Computed values

formula, space group, system, method, remark, isotropic hyperfine coupling constant of ¹⁷⁷Hf [MHz], axial part (A∥ − A_iso)/2 of the ¹⁷⁷Hf hyperfine tensor [MHz]
monoclinic HfO2, P21/c, "yttrium–vacancy defect pair (Y_{Hf}–V_{O}), charge 0, spin 1/2, on the O site with 3 Hf at a mean 2.08 Å, about C1 symmetry, nucleus: Hf with 6 O at 2.04 to 2.23 Å, 3.45 Å from the atom with the most spin", r2SCAN on HSE06 geometries, "hardly checked against measurements for such a metal; the orbital term is left out, and may be large; the isotropic part lacks core polarization", 81.8, 9.74